DFT results

Compound; Space group; System; Theory; Remark; Fermi contact term for ⁶⁹Ga [MHz]; Dipolar hyperfine coupling T(⁶⁹Ga) (A∥ = A_iso + 2T) [MHz]
wurtzite GaN; -; O_{N}–Fe_{Ga} complex, charge 0, spin 2, about Cs symmetry, nucleus: Ga with 4 N at 1.90 to 1.96 Å, 3.28 Å from the atom with the most spin; DD-PBE0 on HSE06 geometries; the isotropic part lacks core polarization; -3.79; 0.51
beta-Ga₂O₃; No. 12; W_{Ga} defect, charge +1, spin 1, on the Ga site with 6 O at a mean 2.00 Å, about C1 symmetry, nucleus: Ga with 4 O at 1.82 to 1.86 Å, 3.41 Å from the atom with the most spin; PBEsol on HSE06 geometries; the isotropic part lacks core polarization; 69.2; 1.79
zinc-blende GaAs; No. 216; Si_{Ga}–N_{As} complex, charge 0, spin 1/2, about Cs symmetry, nucleus: Ga with 4 As at 2.45 to 2.48 Å, 6.7 Å from the atom with the most spin, mean of 2 alike; PBEsol on HSE06 geometries; "this charge is never the stable one; probably depends on the cell's size; rough, as it's sensitive to the k-mesh; the isotropic part lacks core polarization"; 106; 1.54
4H-SiC; P63mc; Ga on Si's site next to S on C's site, 4H polytype, charge 0, spin 1/2, on the hexagonal site of C and the hexagonal site of Si, about C1 symmetry, nucleus: Ga with 3 C at 1.94 to 1.95 Å and 1 S at 2.28 Å, part of the defect, 3.63 Å from the atom with the most spin; r²SCAN on HSE06 geometries; "may not be the lowest state of this charge; the cell is far too small for this state; sensitive to the k-mesh; rough, as it's sensitive to the k-mesh; the isotropic part lacks core polarization; in a test radical the isotropic part was over 25% off the all-electron value"; 4.25; -0.22
α-Al₂O₃; No. 167; Y_{Al}–Ga_{Al} complex, charge -1, spin 1/2, about C1 symmetry, nucleus: Ga with 4 O at 1.88 to 2.23 Å, part of the defect and with the most spin; DFT-HSE06; "this charge is never the stable one; the isotropic part lacks core polarization"; 7188; 38.5
argutite (GeO₂); -; Ga_{Ge} defect, charge 0, spin 1/2, about Cs symmetry, nucleus: Ga with 6 O at 1.88 to 2.06 Å, part of the defect, 2.06 Å from the atom with the most spin; PBEsol on HSE06 geometries; the isotropic part lacks core polarization; -28.7; -0.32
InGaZnO₄; No. 10; N_{O}–N_{O} complex, Ga and Zn ordered in rows, charge +1, spin 1/2, on the O site with 2 Ga and 2 Zn at a mean 1.99 Å and the O site with 2 Ga and 2 Zn at a mean 1.99 Å, about C2h symmetry, nucleus: Ga with 5 O at 1.88 to 2.16 Å, 3.55 Å from the atom with the most spin, mean of 4 alike; r²SCAN on HSE06 geometries; "the isotropic part lacks core polarization; in a test radical the isotropic part was over 25% off the all-electron value"; -3.32; 0.33
3C-GaP; -; Hᵢ–V_{P} complex, charge +1, spin 1/2, about Cs symmetry, nucleus: Ga with 3 P at 2.31 to 2.32 Å, 4.03 Å from the atom with the most spin, mean of 2 alike; r²SCAN on HSE06 geometries; "this charge is never the stable one; the isotropic part lacks core polarization; in a test radical the isotropic part was over 25% off the all-electron value"; 65.1; 15.6
quartz (SiO₂); No. 154; Liᵢ–Ga_{Si} complex, charge -1, spin 1/2, about C1 symmetry, nucleus: Ga with 4 O at 1.85 to 2.11 Å, part of the defect and with the most spin; DFT-HSE06; "this charge is never the stable one; the isotropic part lacks core polarization"; 4190; 57.5
rutile SnO2; P42/mnm; Ga on Sn's site next to Nb on Sn's site, charge +1, spin 1/2, about Cs symmetry, nucleus: Ga with 5 O at 1.91 to 2.17 Å, part of the defect, 2.17 Å from the atom with the most spin; r²SCAN on HSE06 geometries; "the isotropic part lacks core polarization; in a test radical the isotropic part was over 25% off the all-electron value"; -39.6; 0.89